First-principles data

rev-vdW-DF2 predicts that Rh(EtCp) adsorbed on Rh(100) has an adsorbate net charge from Bader charge analysis of 0.22 e, an adsorption-induced work function change at a coverage of one adsorbate per 1.16 nm² of -0.98 eV and a maximum harmonic vibrational wavenumber of the adsorbate of 3155 cm-1.

rev-vdW-DF2 predicts that IrH(PF$_{3}$)$_{3}$* on P-precovered Ir(111), 5.0 P nm⁻² (surface cell area 1.61 nm²) has an adsorbate net charge from Bader charge analysis of -0.11 e, an adsorption-induced work function change of 0.08 eV and a maximum harmonic vibrational wavenumber of the adsorbate of 2055 cm-1.

rev-vdW-DF2 predicts that adsorbed SiH$_{2}$CH$_{3}$ on the Si-terminated tetragonal-phase MoSi$_{2}$(112) slab with a preadsorbed C$_{6}$H$_{6}$ coverage of 1.8 nm⁻² (surface cell area 1.65 nm²) has an adsorbate net charge from Bader charge analysis of 0.00 e, an adsorption-induced work function change of 0.06 eV and a maximum harmonic vibrational wavenumber of the adsorbate of 3017 cm-1.

rev-vdW-DF2 gives MoOCl3 adsorbed on Mo(110) precovered with 7.1 CH3 per nm² (1.12 nm² cell) (remark: the layer rearranges into a higher form than its reference, and a lower one may exist) an adsorbate net charge from Bader charge analysis of -1.58 e, an adsorption-induced work function change of 1.00 eV and a maximum harmonic vibrational wavenumber of the adsorbate of 496 cm-1.

rev-vdW-DF2 gives SiH2CH3 adsorbed on Si-terminated CoSi2(111) precovered with 0.7 iPr-dad per nm² (1.49 nm² cell, iPr-dad: 1,4-diisopropyl-1,4-diazabutadiene) an adsorbate net charge from Bader charge analysis of 0.00 e, an adsorption-induced work function change of 0.03 eV and a maximum harmonic vibrational wavenumber of the adsorbate of 3021 cm-1.

rev-vdW-DF2 predicts that (CH$_{3}$)$_{3}$CNH$_{2}$ on Ru(0001) precovered with 1.3 ethylbenzene molecules per nm² (1.59 nm² cell, PhEt: ethylbenzene) has an adsorbate net charge from Bader charge analysis of 0.06 e, an adsorption-induced work function change of -0.45 eV and a maximum harmonic vibrational wavenumber of the adsorbate of 3322 cm-1.

rev-vdW-DF2 predicts that dmap adsorbed on Al-terminated Ni2Al3(10-11) (dmap: 1-dimethylamino-2-propoxide) has an adsorbate net charge from Bader charge analysis of -1.06 e, an adsorption-induced work function change at a coverage of one adsorbate per 1.21 nm² of -1.04 eV and a maximum harmonic vibrational wavenumber of the adsorbate of 3031 cm-1.

rev-vdW-DF2 predicts that Si$_{2}$Cl$_{6}$ on EtCp-covered Ni/Si-terminated NiSi(111) (1.9 EtCp per nm²) (surface cell area 1.54 nm²) has an adsorbate net charge from Bader charge analysis of -0.04 e, an adsorption-induced work function change of 0.07 eV and a maximum harmonic vibrational wavenumber of the adsorbate of 588 cm-1.

rev-vdW-DF2 gives SiH$_{3}$SiH$_{2}$SiH$_{2}$ adsorbed on silicon-terminated NiSi$_{2}$(111) after deposition of 15.6 at./nm² of silicon (surface cell area 1.15 nm²) (remark: the surface itself rearranges; the layer rearranges into a lower form than its reference) an adsorbate net charge from Bader charge analysis of 0.10 e, an adsorption-induced work function change of -0.41 eV and a maximum harmonic vibrational wavenumber of the adsorbate of 2156 cm-1.

r2SCAN+rVV10 predicts that aniline adsorbed on GaN(10-10), with one OH on each top Ga and one H on each top N (molecularly adsorbed at 1.01 per nm²) has a Q$_{Bader}$(adsorbate), net of 0.04 e and an adsorbate-induced shift of the vacuum level of -0.32 eV.